- MoTa7 [P4/mmm]: EAM (force field) lowest optical phonon at the zone centre (negative if imaginary) 80.92 cm⁻¹